DFT results

crystal; space group; method; mean formation energy of a set of vacancies [eV]
Re5B6; P6_3/mmc, hexagonal; r²SCAN; 3.85
ScNbFeAl3; Cm, monoclinic; r²SCAN; 1.85
Y2Ru3Ge5; P4/mnc, tetragonal; r²SCAN; 1.32
TiFeOs2Al2; Cmmm, orthorhombic; r²SCAN; 1.58